Calculated properties

| formula | symmetry | system | method | surface energy [J/m²] |
|---|---|---|---|---|
| tetragonal Ti4NbIn3 | P4/mmm | (201) surface | DFT-r2SCAN | 1.67 |
| tetragonal ScZr2Sb | P4_2/mmc | (001) surface | r2SCAN+rVV10 | 1.54 |